## BBa2Pd6Sb (No. 12), neutral B-on-Pd antisite defect, 30-atom simulation cell
hybrid DFT (HSE06) results
density of electronic states g(E) within roughly 0.4 eV on either side of the Fermi level: 0.349 states/eV per atom

## AlRu2Si (No. 123)
hybrid DFT (HSE06) results
density of electronic states g(E) within roughly 0.4 eV on either side of the Fermi level: 0.284 states/eV per atom

## P4Se3Y8 (No. 12), neutral missing Y atom (next to 3 P and 2 Se), 30-atom simulation cell
DFT (r2SCAN) results
density of electronic states g(E) within roughly 0.4 eV on either side of the Fermi level: 0.348 states/eV per atom

## Co4GaGe3Y2 (No. 21)
GAM results
density of electronic states g(E) within roughly 0.4 eV on either side of the Fermi level: 0.821 states/eV per atom

## Hf2Pt2Sc (No. 127)
r²SCAN+SOC results
density of electronic states g(E) within roughly 0.4 eV on either side of the Fermi level: 0.841 states/eV per atom

## Ti2Ta3Ge3 (P63/mcm)
mBEEF results
remark: doubtful: a reported test of magnetic order or of stability may not show what is said of it
density of electronic states g(E) within roughly 0.4 eV on either side of the Fermi level: 0.753 states/eV per atom

## AuN2Ti3 (No. 194)
DFT (PBEsol) results
density of electronic states g(E) within roughly 0.4 eV on either side of the Fermi level: 0.567 states/eV per atom

## Ca2HfPt7P3 (I-4m2), neutral P-on-Pt antisite (site 1 of 4), 26-atom cell
r²SCAN+D3(BJ)-ATM+SOC results
density of electronic states g(E) within roughly 0.4 eV on either side of the Fermi level: 0.401 states/eV per atom

## GaHfRh6 (No. 123)
r²SCAN+D3(BJ)-ATM results
density of electronic states g(E) within roughly 0.4 eV on either side of the Fermi level: 0.797 states/eV per atom

## La2SnGe2 (P4/mbm), Sb substituting for Sn, 1 in 6
hybrid DFT (HSE06) results
density of electronic states g(E) within roughly 0.4 eV on either side of the Fermi level: 0.362 states/eV per atom

## MoSe8Ti5 (No. 2), two dopants in close proximity
HSEsol results
density of electronic states g(E) within roughly 0.4 eV on either side of the Fermi level: 0.399 states/eV per atom

## Al3BaMg9 (No. 12), Mg-site Cu (10-fold site), 1 out of 36
r²SCAN+SOC results
remark: doubtful
density of electronic states g(E) within roughly 0.4 eV on either side of the Fermi level: 0.386 states/eV per atom

## Fe2GaMnNi4 (No. 38)
DFT (r2SCAN) results
density of electronic states g(E) within roughly 0.4 eV on either side of the Fermi level: 0.646 states/eV per atom
electron spin polarization in an energy window around E_F: -48.28 %
shear modulus (VRH average): 44.58 GPa
aggregate Young's modulus Y (VRH): 122.8 GPa
Γ-point frequency of the computational cell's topmost phonon branch: 301.6 1/cm
maximum atom-resolved spin moment: 3.747 Bohr magnetons

## AlCaMgZn2 (No. 119)
vdW-DF2 results
density of electronic states g(E) within roughly 0.4 eV on either side of the Fermi level: 0.499 states/eV per atom

## Al2CNNb4 (No. 164), Nb-site Ti (next to 3 C), 1 out of 16
DFT-LDA results
density of electronic states g(E) within roughly 0.4 eV on either side of the Fermi level: 0.365 states/eV per atom

## Ni6SbTe2 (I4mm), Se substituting for Te (8-fold site), 1 in 8
DFT (PBEsol) results
density of electronic states g(E) within roughly 0.4 eV on either side of the Fermi level: 0.724 states/eV per atom

## TiTe (P4/nmm), neutral Ti-on-Te antisite, 32-atom cell
HSE06+D3(BJ) results
density of electronic states g(E) within roughly 0.4 eV on either side of the Fermi level: 0.480 states/eV per atom

## Al4W (No. 8), W-site Ta (10-fold site), 1 out of 6
GAM results
density of electronic states g(E) within roughly 0.4 eV on either side of the Fermi level: 0.334 states/eV per atom

## Cu3La2Pt (No. 69), Pt-site Au, 1 out of 6
HISS results
density of electronic states g(E) within roughly 0.4 eV on either side of the Fermi level: 0.505 states/eV per atom

## TaW3S6Se2 (Pmm2), Cl substituting for Se, 1 in 4
DFT-LDA results
density of electronic states g(E) within roughly 0.4 eV on either side of the Fermi level: 0.170 states/eV per atom

## NiSiSr (No. 198)
DFT (r2SCAN) results
density of electronic states g(E) within roughly 0.4 eV on either side of the Fermi level: 0.299 states/eV per atom

## GdTe3, I substituting for Te (6-fold site) in a sheet, 1 in 24
DFT (PBEsol) results
density of electronic states g(E) within roughly 0.4 eV on either side of the Fermi level: 0.364 states/eV per atom
M_tot per cell: 55.57 Bohr magnetons
maximum atom-resolved spin moment: 6.971 Bohr magnetons

## Mg2Tl (P31m), neutral Tl vacancy (site 1 of 2), 54-atom cell
DFT (r2SCAN) results
density of electronic states g(E) within roughly 0.4 eV on either side of the Fermi level: 0.360 states/eV per atom

## BiNi2Sc4Zr (No. 69), Bi-site Ag, 1 out of 4
r²SCAN+SOC results
density of electronic states g(E) within roughly 0.4 eV on either side of the Fermi level: 0.963 states/eV per atom